Simulation summary

Ti₂CoCu (P3m1, trigonal); r2SCAN; net spin moment 0.00 μB/atom
RbPt₂S₃ (R3̄m, rhombohedral); r2SCAN+rVV10; ρ 6.66 g/cm^3; energy relative to competing phases -49 meV per atom; cohesive energy 4.51 eV/atom
Sr2GdBiO6 (P21/c); r2SCAN (remark: the magnetic order is undecided); net spin moment 0.00 μB/atom
PbO₂ (P3̄m1, trigonal), without spin polarization; r2SCAN; ΔEf -0.82 eV/atom; vs experiment: PbO2 (plattnerite, P42/mnm): formation enthalpy = -277.4 kJ/mol (298.15 K)
FeCo2Be (Fm-3m); PBEsol; ΔEf -0.16 eV/atom
KMnO₂ (Pmn2₁, orthorhombic); r2SCAN+rVV10; largest atomic magnetic moment 3.18 Bohr magnetons; μ_0M_s 0.00 T; E(lowest non-FM order) − E(FM) -75 meV per magnetic atom
RbCrS₂ (R3̄m, rhombohedral), start: HSE06; spin-polarised G0W0@HSE06; HSE06+G0W0 offset of the lowest empty d level above the conduction band minimum 0.00 eV
BaNiF₄ (Cmc2₁, orthorhombic); r2SCAN+U; net spin moment 0.00 μB/atom
LiSbO₃ (R3̄, rhombohedral); HSE06; calculated energy band gap 5.00 eV
K6AuO2I (Fm-3m); r2SCAN+rVV10; volume 28.4 Å3/atom
CeMnO3 (Pnma); PBE; largest atomic magnetic moment 3.17 Bohr magnetons; μ_0M_s 0.64 T; abs((N_↑ − N_↓)/(N_↑ + N_↓)) at EF 73 %; E(lowest non-FM order) − E(FM) -25 meV per magnetic atom
NaBC (P6₃/mmc, hexagonal); r2SCAN; volume 9.4 Å3/atom
ZnW3N6 (P63/mmc); r2SCAN; net spin moment 0.00 μB/atom
double perovskite Ba₂ZnWO₆; HSE06; ΔEf -2.50 eV/atom
Sn₂AsSe (P4/mmm, tetragonal); PBE; net spin moment 0.00 μB/atom
WTc₂O₆ (P4₂/mnm, tetragonal); r2SCAN; net spin moment 0.00 μB/atom